Calculated properties

- MnCo5P [P4/mmm]: r²SCAN net moment 1.37 μB per atom